Computed values

HfTe₂ (hafnium ditelluride) (space group P3̄m1, #164), atomically thin sheet, 4 layers / LDA / density of states within about 0.2 eV of the Fermi level: 0.290 states/eV per atom
C49 zirconium disilicide(001), 5.5 Å film / PBE / density of states within about 0.2 eV of the Fermi level: 0.518 states/eV per atom
RuNi (space group P4/mmm), (101) surface, 6.4 Å film / BLYP / density of states within about 0.2 eV of the Fermi level: 1.540 states/eV per atom
InAu(110) (space group P4/mmm, #123), 8.0 Å film / PBE / density of states within about 0.2 eV of the Fermi level: 0.321 states/eV per atom